PW91 gives ZrSSe (space group P3m1) (remark: doubtful: it includes the strain energy of another functional's geometry) an energy of formation of -1.48 eV per atom.
LDA gives In4Ga2As3Sb3 (space group P3m1) (remark: doubtful: it includes the strain energy of another functional's geometry) an energy of formation of -0.10 eV per atom.
LDA gives SbBN2 (space group P-3m1) an energy of formation of 0.33 eV per atom.
PET-MAD-S 1.6 (machine-learned potential) gives A15 V3Ir (space group Pm-3n) an energy of formation of -0.55 eV per atom.
r²SCAN+rVV10 gives Cu2BrI (space group R3m) (remark: doubtful: it includes the strain energy of another functional's geometry) an energy of formation of -0.41 eV per atom.
PBE predicts that InAlO3 (space group R32) (R32 order with 12% unlike pairs) has an energy of formation of -2.16 eV per atom.
PBE+D3(BJ) predicts that Sb6S2Se3Te4 (space group Cm) has an energy of formation of -0.21 eV per atom.
MACE-MPA-0 (machine-learned potential) predicts that Ta3Mo3C4 (space group P3m1) has an energy of formation of -0.31 eV per atom.
PBEsol gives Mn2VNbO6 (space group R3) (remark: not the ground state) an energy of formation of -2.04 eV per atom.
PBEsol gives titanium nitride (TiN) an energy of formation of -1.96 eV per atom. Experiment gives it a formation enthalpy of -80.5 kcal/mol (face-centred cubic).
PET-OMat-S (machine-learned potential) predicts that PtCdPb (space group Imma) has an energy of formation of -0.16 eV per atom.
PBE predicts that Hf2ZrSiO8 (space group P-4m2) has an energy of formation of -2.98 eV per atom.
PBE predicts that AgY3S3TeSe (space group P-6) (remark: doubtful: it includes the strain energy of another functional's geometry) has an energy of formation of -1.23 eV per atom.
PBEsol predicts that InGaO3 (space group R3c) has an energy of formation of -1.76 eV per atom.
WC gives BST50 (BaSrTi2O6) (space group Cm) (remark: doubtful: it includes the strain energy of another functional's geometry) an energy of formation of -3.24 eV per atom.
PW91 gives HfTiS4 (space group P-4m2) (remark: doubtful: it includes the strain energy of another functional's geometry) an energy of formation of -1.14 eV per atom.
r²SCAN gives HfNbWC3 (space group P3m1) an energy of formation of -0.59 eV per atom.
PBE+U predicts that Ca3Ni2O5 (space group Cm) has an energy of formation of -2.29 eV per atom.
PBE+D4 gives LiCuAsCl (space group Pmmn) (remark: doubtful: it includes the strain energy of another functional's geometry) an energy of formation of -0.68 eV per atom.
r²SCAN predicts that Cu6SnSi (space group Pmm2) (remark: doubtful: it includes the strain energy of another functional's geometry) has an energy of formation of 0.00 eV per atom.
PBEsol gives TaNbSb2O10 (space group Pm) an energy of formation of -2.05 eV per atom.
PW91 predicts that Mg2ZrGeO6 (space group Pmm2) (remark: doubtful: it includes the strain energy of another functional's geometry) has an energy of formation of -2.38 eV per atom.
PBE gives TiOTe (space group P3m1) an energy of formation of -1.72 eV per atom.
vdW-DF-C09 predicts that CoAu2AgSn4 (space group P2/m) (remark: doubtful: it includes the strain energy of another functional's geometry) has an energy of formation of -0.02 eV per atom.
LDA gives Ga3P2As (space group Imm2) an energy of formation of -0.36 eV per atom.
LDA predicts that Ba2PdHgO4 (space group P4/mmm) has an energy of formation of -1.96 eV per atom.
SCAN predicts that SiGe (space group P63/mmc) has an energy of formation of 0.44 eV per atom.
PBEsol gives cubic perovskite AlBiO3 (space group Pm-3m) an energy of formation of -2.08 eV per atom.
PET-MAD-S 1.6 (machine-learned potential) predicts that Zr3C2 (space group P6_3/mmc) has an energy of formation of -0.81 eV per atom.
PBE predicts that HgZn3S2Se2 (space group P3m1) has an energy of formation of -0.58 eV per atom.
PBE predicts that PtNi3Ge4 (space group Pm) has an energy of formation of -0.34 eV per atom.
r²SCAN predicts that LiMg14Zr (space group Amm2) has an energy of formation of 0.03 eV per atom.